First-principles data

| Crystal | Space group | System | Functional | Result |
|---|---|---|---|---|
| Rb2PbS2 | Ibam, no. 72 | - | r²SCAN | V/N 36.4 Å³/atom |
| LaIrCoO6 | P312 | at 2 GPa | PBEsol | magnetic moment 0.29 μB per atom |
| ordered AlTe0.25Se0.5S0.25 | P3m1, no. 156 | - | rev-vdW-DF2 | V/N 25.8 Å³/atom |
| Pb3CdSe4 | Amm2, no. 38 | on the lattice of Pb3CdS4 | LDA | calculated E_gap 0.00 eV |